adsorbed HfCl$_{4}$ on bare Nb(110) (non-dissociative adsorption, θ = 0.81 nm⁻²) was studied in vdW-DF2 (remark: partly dissociated, with a bond stretched by over 18%; at best metastable, as a reacted form is lower in r2SCAN+rVV10), where its shortest bond length between an Hf atom of the adsorbate and an Nb atom of the surface equals 2.88 Å.